Compound & System & Functional & Remark & Result \\
\hline
the reaction Al(CH3)2Cl* → Al(CH3)Cl* + CH3* on Al/Co-terminated CoAl(110) precovered with 3.3 CH2CHCH2 per nm² & 0.91 nm² cell & harmonic transition-state theory on RPBE//rev-vdW-DF2 & the barrier may be too high, as the path starts above the reactants' lowest state; the saddle has no imaginary mode on a rigid slab; may be too fast, as any rise to the separated fragments isn't counted; the reactant is unbound in this method, so this means little & log10 of the forward rate constant in s⁻¹ at 200 °C 4.7; log10 of the forward rate constant in s⁻¹ at 300 °C 6.0; log10 of the forward rate constant in s⁻¹ at 400 °C 6.9 \\
elementary step Si$_3$H$_8$* → SiH$_3$SiH$_2$* + SiH$_3$* on the Si-terminated C54-TiSi$_2$(111) slab bearing 5.9 I per nm² & 1.36 nm² of surface per periodic cell & harmonic transition-state theory on RPBE//rev-vdW-DF2 & it may split as it lands; the layer has a lower arrangement that the search missed; the layer rearranges into a higher form than its reference, and a lower one may exist; the reactant is unbound in this method, so this means little & log10 of the forward rate constant in s⁻¹ at 200 °C -10.1; log10 of the forward rate constant in s⁻¹ at 300 °C -6.6; log10 of the forward rate constant in s⁻¹ at 400 °C -4.1 \\
the reaction CH3CH(CH3)NCCH3* → CH3CH(CH3)NCCH2* + H* on Ni/Si-terminated NiSi(010) (axes b < a < c) & - & harmonic transition-state theory on rev-vdW-DF2 & this method missed its lab check on barriers & log10 of the forward rate constant in s⁻¹ at 200 °C 4.1; log10 of the forward rate constant in s⁻¹ at 300 °C 5.6; log10 of the forward rate constant in s⁻¹ at 400 °C 6.7; base-10 logarithm of the per-site reverse rate constant in s⁻¹ at 300 °C and unit coverages 5.3 \\
reaction chd* → cyclo[CH2CHCHCHCHCH]* + H* on Ir(111) precovered with 1.9 (MeCp) per nm² & 1.61 nm² cell, chd: 1,3-cyclohexadiene & harmonic transition-state theory on optB88-vdW//rev-vdW-DF2 & the same calculation in rev-vdW-DF2 missed its lab check on clean surfaces' barriers; may be too fast, as any rise to the separated fragments isn't counted & log10 of the forward rate constant in s⁻¹ at 200 °C 6.1; log10 of the forward rate constant in s⁻¹ at 300 °C 7.4; log10 of the forward rate constant in s⁻¹ at 400 °C 8.3 \\
WO$_2$Cl$_2$(ads) → WOCl$_2$(ads) + O(ads) on WSi$_2$(112) (tetragonal, Si termination, W precoverage 18.5 nm⁻²) & 1.24 nm² of surface per periodic cell & harmonic transition-state theory on r²SCAN+rVV10//rev-vdW-DF2 & the same calculation in rev-vdW-DF2 missed its lab check on clean surfaces' barriers; the surface itself rearranges; an adsorbed state may be short-lived; it may split as it lands; the barrier may be too high, as the path starts above the reactants' lowest state; the layer is metastable; only an estimate, as no saddle converged; may be too fast, as any rise to the separated fragments isn't counted; further bonds break past the saddle & log10 of the forward rate constant in s⁻¹ at 200 °C 0.8; log10 of the forward rate constant in s⁻¹ at 300 °C 3.0; log10 of the forward rate constant in s⁻¹ at 400 °C 4.5 \\
reaction Ru(hfac)2(CO)2* + O* → Ru(hfac)2(CO)* + CO2* on Ru(0001) precovered with 5.0 O per nm² & 1.59 nm² cell, hfac: hexafluoroacetylacetonate & harmonic transition-state theory on rev-vdW-DF2 & this method missed its lab check on clean surfaces' barriers; the barrier may be too high, as the path starts above the reactants' lowest state; a lower path, on which other bonds change too, may exist; may be too fast, as any rise to the separated fragments isn't counted & base-10 logarithm of the per-site forward rate constant in s⁻¹ at 200 °C and unit coverages -7.4; base-10 logarithm of the per-site forward rate constant in s⁻¹ at 300 °C and unit coverages -3.9; base-10 logarithm of the per-site forward rate constant in s⁻¹ at 400 °C and unit coverages -1.4 \\
bond scission of adsorbed Al(C$_2$H$_5$)F$_2$ that gives AlF$_2$* and C$_2$H$_5$* on the Al-terminated (100) surface of NiAl & - & harmonic transition-state theory on r²SCAN+rVV10//rev-vdW-DF2 & the same calculation in rev-vdW-DF2 missed its lab check on barriers & log10 of the forward rate constant in s⁻¹ at 200 °C 6.5; log10 of the forward rate constant in s⁻¹ at 300 °C 7.5; log10 of the forward rate constant in s⁻¹ at 400 °C 8.2; base-10 logarithm of the per-site reverse rate constant in s⁻¹ at 300 °C and unit coverages 8.4; common logarithm of the reaction probability per molecule striking the surface from the gas at 300 °C 0.0 \\
the reaction SiH3Cl* → SiH2Cl* + H* on Si-terminated NiSi2(111) precovered with 15.6 Si per nm² & 1.15 nm² cell & harmonic transition-state theory on r²SCAN+rVV10//rev-vdW-DF2 & the same calculation in rev-vdW-DF2 missed its lab check on clean surfaces' barriers & log10 of the forward rate constant in s⁻¹ at 200 °C 3.5; log10 of the forward rate constant in s⁻¹ at 300 °C 4.8; log10 of the forward rate constant in s⁻¹ at 400 °C 5.8; common logarithm of the reaction probability per molecule striking the surface from the gas at 300 °C -7.8 \\